Q: What does r2SCAN meta-GGA give for Co4Fe4Si3 in I-4m2?
A: The net moment is 1.27 μB/atom.

Q: What does r2SCAN+U give for Lu2NiO3(O2) in C2/m?
A: The density is 8.50 g/cm³ and the energy above competing phases is 81 meV/atom.

Q: What does r2SCAN meta-GGA give for the (001) face of PbCo4FeY12 in Immm?
A: The surface energy is 1.18 J/m2.

Q: What does r2SCAN meta-GGA give for HfTa2Sn3 in P6/mmm?
A: The net moment is 0.00 μB/atom.

Q: What does r2SCAN meta-GGA give for InGeSi in P-3m1?
A: The energy of formation is 0.01 eV/atom.

Task: estimate the r2SCAN meta-GGA result for the (110) face of Al2BeSiN4 in Pc (remark: may be polar).
Answer: surface energy 2.38 J/m2

Task: estimate the DD-r2SCANH with spin-orbit coupling result for NbNaO3 in I41.
Answer: calculated band gap 6.41 eV
As measured, NbNaO3 (perovskite, Pbcm) has a band gap of 3.3 eV.

Task: estimate the r2SCAN+rVV10 result for AuCaSb in F-43m.
Answer: energy of formation -0.90 eV/atom